MgZn₃S₂Se₂ (C2) / SG4 (remark: doubtful: it includes the strain energy of another functional's geometry) / mixing enthalpy with respect to I-42d Mg₂SSe and I-42d Zn₂SSe 8.637 meV atom⁻¹